low-density a-InGaZnO4 (ρ = 5.24 g/cm³), O atom (bonded to 2 Ga and 1 Zn; 3.11 Å from the defect) at interstitial H (charge -1; as a hydroxyl; nearest metals Zn at 2.4 Å, Ga at 2.6 Å, In at 2.6 Å, In at 2.7 Å and Ga at 2.9 Å) by LAK on r²SCAN geometries (remark: such values missed their lab check; a learned potential made the glass; metals trap two of the electrons, and in HSE06 such forms are almost never as stable as charge +1) → ¹⁷O QCC (C_Q) 4.27 MHz